{"formula": "Al₄As₃PO₁₆", "sg": "#82", "xc": "PBE", "remark": "doubtful: it includes the strain energy of another functional's geometry", "energy of mixing from AlAsO4 and AlPO4 in the I-4 structure [meV/atom]": 1.954}